Calculated properties

- 4H-SiC, (Be_Si–F_i) defect complex, 4H polytype, charge -1, on the Si site with 4 C at 1.89 to 1.90 Å: r²SCAN (remark: such values missed their lab check) initial-state Si 2p core-level binding-energy shift relative to the perfect crystal, averaged over 2 atoms 3.1 Å from the defect center -0.33 eV, Si 2p initial-state CLS (binding-energy scale, perfect-crystal reference) of one atom at a distance of 3.2 Å from the defect centre -0.79 eV, Si 2p initial-state CLS (binding-energy scale, perfect-crystal reference) of one atom at a distance of 3.3 Å from the defect centre -0.67 eV, C 1s initial-state CLS (binding-energy scale, perfect-crystal reference) of one atom at a distance of 3.3 Å from the defect centre -0.20 eV, Si 2p initial-state CLS (binding-energy scale, perfect-crystal reference) of one atom at a distance of 3.4 Å from the defect centre -0.59 eV